Computed values

Q: What does HSE give for Y substituting for Ge in GeSi3 (P-4m2) (chemically ordered alloy)?
A: The d_min(Y–Si), q = 0 is 2.73 Å, the displacement of Y from the lattice site in charge state 0 is 0.90 Å, the d_min(Y–Si), q = -1 is 2.76 Å and the displacement of Y from the lattice site in charge state -1 is 0.96 Å.

Task: estimate the DD-RSH-CAM result for Y substituting for C in zinc-blende silicon carbide.
Answer: d_min(Y–Si), q = +4 2.48 Å, displacement of Y from the lattice site in charge state +4 1.00 Å, d_min(Y–Si), q = +3 2.46 Å, displacement of Y from the lattice site in charge state +3 1.04 Å, d_min(Y–Si), q = +2 2.46 Å and displacement of Y from the lattice site in charge state +2 0.97 Å